Within r²SCAN, Ir diffusing by the vacancy mechanism in VN (vanadium nitride) (P-6m2) (on the V sublattice, in a pair with one V vacancy) is found to have an iridium Bader net charge in the minimum-energy state of 0.73 e, a μ(Ir) in the lowest-energy state of 0.03 Bohr magnetons, a relaxation volume Ω<sub>rel</sub> of the lowest-energy state of 1.4 Å^3 and a shortest Ir–N interatomic distance in the most stable configuration of 2.04 Å.
Within r²SCAN, Ir migration by the vacancy mechanism in Nb (Im-3m) (on Nb's site, paired with a vacancy of Nb) is found to have an iridium Bader net charge in the minimum-energy state of -2.04 e, a μ(Ir) in the lowest-energy state of 0 Bohr magnetons, a relaxation volume Ω<sub>rel</sub> of the lowest-energy state of -13.3 Å^3 and a shortest Ir–Nb interatomic distance in the most stable configuration of 2.79 Å.